Simulation summary

HfZrS2Te2 [Cm, no. 8], two-dimensional structure, 2L by HISS → electron affinity 4.90 eV
BaZnTiSe4, slab model of the (100) surface, thickness t ≈ 12 Å (ordered-cell indices), Te substitution at the outermost Se sites by HISS → electron affinity 3.88 eV
Al4AsSb3 [P3m1, no. 156], (11-20) face, 4.3 Å thick by DFT (LDA) → electron affinity 3.78 eV
CuGeO3, two-dimensional structure by r2SCAN+rVV10 → electron affinity 5.67 eV